* Sn4InSb3Se10 (space group Pm, no. 6): revPBE (remark: doubtful: it includes the strain energy of another functional's geometry) ΔH_mix relative to Sn2Sb2Se5 (Cm) and Sn2In2Se5 (Cm) 2.541 meV/atom
* Sn4In3SbSe10 (space group Pm, no. 6): revPBE (remark: doubtful: it includes the strain energy of another functional's geometry) ΔH_mix relative to Sn2Sb2Se5 (Cm) and Sn2In2Se5 (Cm) 2.277 meV/atom